Calculated properties

When Sc6Te2Se (space group C2/m) is calculated with r2SCAN, the electronic DOS in a window of about ±0.2 eV centered on the Fermi energy is 0.719 states/eV per atom.

We ran r2SCAN on silver(II) sulfate (space group #82) and found that its electronic DOS in a window of about ±0.2 eV centered on the Fermi energy is 0.610 states/eV per atom.

We ran r2SCAN on a (10-10) film of CoAuSn4 (about 8 Å thick ({211} on the underlying cubic axes), with In for the outermost Sn) (remark: doubtful: a label or description may not fit the structure that was computed) and found that its electronic DOS in a window of about ±0.2 eV centered on the Fermi energy is 0.573 states/eV per atom.

When a (0 0 1)-oriented CuLa<sub>2</sub>NiPd surface (space group #11) (14.0 Å thick layer) is calculated with HSE06, the electronic DOS in a window of about ±0.2 eV centered on the Fermi energy is 0.490 states/eV per atom.

When a (1 0 0)-oriented Ca<sub>2</sub>Ga<sub>2</sub>Sr surface (space group #139) (14.5 Å thick layer) is calculated with r2SCAN+SOC, the electronic DOS in a window of about ±0.2 eV centered on the Fermi energy is 0.724 states/eV per atom.

We ran GAM on AuCu<sub>3</sub>In (space group #74) and found that its electronic DOS in a window of about ±0.2 eV centered on the Fermi energy is 0.286 states/eV per atom.

When a (0 1 0)-oriented As<sub>2</sub>SSc<sub>3</sub> surface (space group #71) (10.7 Å thick layer) is calculated with r2SCAN+rVV10 (remark: doubtful), the electronic DOS in a window of about ±0.2 eV centered on the Fermi energy is 0.251 states/eV per atom.

We ran r2SCAN on AuHfNTi (space group #63) and found that its electronic DOS in a window of about ±0.2 eV centered on the Fermi energy is 0.295 states/eV per atom.

When a (110) slab of Ir<sub>8</sub>Mg (t<sub>film</sub> ≈ 12 Å, surface ∥ parent {100}_cubic, outermost Ir → Ru) is calculated with PBEsol, the electronic DOS in a window of about ±0.2 eV centered on the Fermi energy is 1.319 states/eV per atom.

When a (1 0 0)-oriented Ag<sub>2</sub>Al<sub>6</sub>Ga surface (space group #12) (4.2 Å thick layer) is calculated with r2SCAN (remark: doubtful), the electronic DOS in a window of about ±0.2 eV centered on the Fermi energy is 0.549 states/eV per atom.

We ran MVS on MgScZr<sub>2</sub> (space group #99) and found that its electronic DOS in a window of about ±0.2 eV centered on the Fermi energy is 1.074 states/eV per atom and its mean Fermi speed is 2.121 10⁵ m/s.

When a (1 0 0)-oriented CoGaGe surface (space group #129) (5.9 Å thick layer) is calculated with PBEsol, the electronic DOS in a window of about ±0.2 eV centered on the Fermi energy is 0.827 states/eV per atom and the largest local spin magnetic moment μ<sub>spin</sub> is 0.221 μB.

We ran HSE12s on a (101) slab of Hf<sub>3</sub>PdRu<sub>2</sub> (t<sub>film</sub> ≈ 12 Å, surface ∥ parent {310}_cubic, outermost Ru → Fe) and found that its electronic DOS in a window of about ±0.2 eV centered on the Fermi energy is 0.469 states/eV per atom, its spin polarization P close to the Fermi level is -4.20 % and its largest local spin magnetic moment μ<sub>spin</sub> is 2.920 μB.

When a freestanding sheet of F<sub>2</sub>ORe (space group #12) (2-layer-thick film) is calculated with LDA, the electronic DOS in a window of about ±0.2 eV centered on the Fermi energy is 0.202 states/eV per atom.

We ran HSE06 on a (1 1 0)-oriented L10 PtV surface (9.4 Å thick layer) and found that its electronic DOS in a window of about ±0.2 eV centered on the Fermi energy is 0.822 states/eV per atom.

We ran r2SCAN on a (1 1 0)-oriented Cr<sub>2</sub>V<sub>3</sub>W<sub>6</sub> surface (space group #12) (12.7 Å thick layer) and found that its electronic DOS in a window of about ±0.2 eV centered on the Fermi energy is 0.630 states/eV per atom.

We ran r2SCAN+SOC on a (0 1 0)-oriented Cu<sub>2</sub>I<sub>3</sub> surface (space group #9) (12.3 Å thick layer) and found that its electronic DOS in a window of about ±0.2 eV centered on the Fermi energy is 0.845 states/eV per atom.

When a (0 1 0)-oriented B<sub>2</sub>MoSc surface (space group #38) (4.9 Å thick layer) is calculated with r2SCAN, the electronic DOS in a window of about ±0.2 eV centered on the Fermi energy is 0.851 states/eV per atom.

We ran HSEsol on a (0 0 1)-oriented Ca<sub>4</sub>NSn<sub>2</sub> surface (space group #141) (14.3 Å thick layer) and found that its electronic DOS in a window of about ±0.2 eV centered on the Fermi energy is 0.596 states/eV per atom.

We ran r2SCAN on a (10-10)-oriented RuV<sub>3</sub>Zr<sub>2</sub> surface (space group #194) (4.5 Å thick layer) and found that its electronic DOS in a window of about ±0.2 eV centered on the Fermi energy is 1.287 states/eV per atom.

We ran r2SCAN on a (11-20)-oriented Mo<sub>2</sub>NiRu<sub>3</sub> surface (space group #187) (6.8 Å thick layer) and found that its electronic DOS in a window of about ±0.2 eV centered on the Fermi energy is 0.912 states/eV per atom, its spin polarization P close to the Fermi level is -8.01 % and its largest local spin magnetic moment μ<sub>spin</sub> is 0.721 μB.

We ran PBEsol on Ga<sub>3</sub>RhSc<sub>4</sub> (space group #123) and found that its electronic DOS in a window of about ±0.2 eV centered on the Fermi energy is 0.505 states/eV per atom, its modulus of rigidity (Hill average) is 39.39 GPa, its Young's modulus E in the Hill approximation is 104.1 GPa, its second-order elastic constant C<sub>11</sub> is 121.4 GPa, its second-order elastic constant C<sub>12</sub> is 91.62 GPa and its second-order elastic constant C<sub>13</sub> is 83.39 GPa.

When a (1 0 0)-oriented Mg<sub>2</sub>Rh<sub>2</sub>Sr surface (space group #127) (7.8 Å thick layer) is calculated with PBEsol, the electronic DOS in a window of about ±0.2 eV centered on the Fermi energy is 0.701 states/eV per atom.

We ran PBEsol on the (11-20) surface of AuSn2Bi (space group R-3m) (4.2 Å film) (remark: doubtful) and found that its electronic DOS in a window of about ±0.2 eV centered on the Fermi energy is 0.409 states/eV per atom.

We ran PBEsol on a (11-20)-oriented Au<sub>3</sub>BiIn<sub>3</sub>Sb<sub>2</sub> surface (space group #156) (9.3 Å thick layer) (remark: doubtful) and found that its electronic DOS in a window of about ±0.2 eV centered on the Fermi energy is 0.395 states/eV per atom.

When the (100) surface of BaPdSiGe2 (space group I4mm) (6.8 Å film) is calculated with r2SCAN+SOC (remark: doubtful), the electronic DOS in a window of about ±0.2 eV centered on the Fermi energy is 0.453 states/eV per atom.

When the (010) surface of Sc7Co2Se2 (space group Imm2) (13.8 Å film) is calculated with LDA, the electronic DOS in a window of about ±0.2 eV centered on the Fermi energy is 1.018 states/eV per atom.

When a (0 0 1)-oriented BaCuGa<sub>2</sub> surface (space group #63) (14.2 Å thick layer) is calculated with r2SCAN (remark: doubtful), the electronic DOS in a window of about ±0.2 eV centered on the Fermi energy is 0.432 states/eV per atom.

We ran PBEsol on a (10-10)-oriented GaMg<sub>2</sub> surface (space group #155) (7.7 Å thick layer) and found that its electronic DOS in a window of about ±0.2 eV centered on the Fermi energy is 0.378 states/eV per atom.

When AgPdZr<sub>4</sub> (space group #123) is calculated with vdW-DF, the electronic DOS in a window of about ±0.2 eV centered on the Fermi energy is 0.519 states/eV per atom.

When a (11-20)-oriented MgTi<sub>5</sub> surface (space group #187) (8.8 Å thick layer) is calculated with HISS, the electronic DOS in a window of about ±0.2 eV centered on the Fermi energy is 0.407 states/eV per atom.

We ran HSE06 on a (100) slab of AgMgSr (~8 Å thick, indexed on the ordered crystal's axes) (remark: doubtful) and found that its electronic DOS in a window of about ±0.2 eV centered on the Fermi energy is 0.415 states/eV per atom.